With r²SCAN's bands fitted to HSE06's (with spin-orbit coupling), we obtain for BeICl (I2$_{1}$2$_{1}$2$_{1}$, no. 24) (temperature: 300, bands: hse06, carriers: holes, doping: 19) a band-gap energy of the bands employed, from HSE06 with spin-orbit coupling (SOC) of 5.18 eV.
Calculations on ZnBe$_{4}$Se$_{5}$ (R3m, no. 160) (temperature: 300, bands: hse06, carriers: holes, doping: 19) with r²SCAN's bands fitted to HSE06's (with spin-orbit coupling) yield a band-gap energy of the bands employed, from HSE06 with spin-orbit coupling (SOC) of 3.24 eV.
Calculations on ZrSeS (P3m1, no. 156) (temperature: 300, bands: hse06, carriers: electrons, doping: 19) with r²SCAN's bands fitted to HSE06's (with spin-orbit coupling) yield a band-gap energy of the bands employed, from HSE06 with spin-orbit coupling (SOC) of 0.95 eV.
Calculations on Li$_{6}$BeO$_{4}$ (P6$_{3}$mc, no. 186) (temperature: 300, bands: hse06, carriers: holes, doping: 19) with r²SCAN's bands fitted to HSE06's (with spin-orbit coupling) yield a band-gap energy of the bands employed, from HSE06 with spin-orbit coupling (SOC) of 6.79 eV.